First-principles data

| Crystal | Space group | Case | Theory | Remark | Result |
|---|---|---|---|---|---|
| iron monoaluminide | Pm-3m | antimony dopant on an aluminum site (Sb(Al)), 1/16 substitution | HISS | doubtful: the cell isn't fully relaxed | density of states within about 0.4 eV of the Fermi level 0.324 states/eV per atom; spin polarisation near the Fermi level -47.94 %; net spin moment of the cell 39.02 μB; largest spin moment on one atom 2.784 μB |
| PtCoW2 | I4/mmm | - | hybrid DFT (HSE06) | - | density of states within about 0.4 eV of the Fermi level 0.422 states/eV per atom |
| Sn8C4AsPSe2 | Imm2 | - | DFT (r2SCAN) | - | density of states within about 0.4 eV of the Fermi level 0.210 states/eV per atom; energy of mixing from Sn4C2AsSe and Sn4C2PSe in the P-6m2 structure 1.379 meV/atom |
| AlAu2Ti | Fm-3m | platinum dopant on a gold site (Pt(Au)), 1/16 substitution | r2SCAN+rVV10+SOC | - | density of states within about 0.4 eV of the Fermi level 0.518 states/eV per atom |
| aluminum | I4/mmm | iridium on a lattice site (Ir(Al)), dopant: Ir, 6.25% | hybrid DFT (HSE06) | - | density of states within about 0.4 eV of the Fermi level 0.343 states/eV per atom |
| PdScLa2O6 | C2/m | - | HSE12 | - | density of states within about 0.4 eV of the Fermi level 0.234 states/eV per atom |
| Pd3Pt2Y | R-3m | - | DFT (r2SCAN) | - | density of states within about 0.4 eV of the Fermi level 0.710 states/eV per atom |
| Sn9La2Mg | P4/mmm | arsenic dopant on a tin site (As(Sn)) (site 3 of 4), 1/18 substitution | DFT (PBEsol) | - | density of states within about 0.4 eV of the Fermi level 0.526 states/eV per atom |
| Zn8Ca3Sr | P3m1 | neutral zinc vacancy (V(Zn)) (site 2 of 4), supercell of 36 atoms | r2SCAN+SOC | - | density of states within about 0.4 eV of the Fermi level 0.465 states/eV per atom |
| AlZr4Ge7 | C2 | neutral aluminum on the germanium site (Al(Ge)) (site 5 of 5), supercell of 48 atoms | GAM | - | density of states within about 0.4 eV of the Fermi level 0.232 states/eV per atom |
| Au2Pd3Cr | P2/m | platinum dopant on a palladium site (Pt(Pd)) (next to 6 Au, 2 Cr and 4 Pd), 1/12 substitution | vdW-DF2 | - | density of states within about 0.4 eV of the Fermi level 0.838 states/eV per atom; net spin moment of the cell 0.000 μB; largest spin moment on one atom 3.133 μB |
| Co3V2 | P21/m | - | WC | - | density of states within about 0.4 eV of the Fermi level 1.257 states/eV per atom |